Computed values

We ran r2SCAN on monoclinic Li₂ScNpSe₄ [P2/m] and found that its energy above hull is 28 meV/atom, its cohesive energy is 4.48 eV/atom, its density is 5.60 g/cm³ and its formation energy with spin-orbit coupling is -1.745 eV/atom.